Calculations on an I atom (bonded to Ti) of intact adsorbed TiI4 on OH-terminated amorphous Al₂O₃ (7.2 OH nm⁻²) (surface coverage 0.90 nm⁻²) with r²SCAN ΔSCF on r²SCAN+rVV10 geometries (remark: its lab check passed, but had no case like this; one small patch, and a learned potential made the glass; the surface is metastable, as it has a lower form; partly dissociated, with a bond stretched by over 18%; a bond of the surface opens) yield a binding energy Eb of the iodine 3d5/2 level with respect to the vacuum level of the surface without adsorbates (calibrated to one measured line) of 623.35 eV.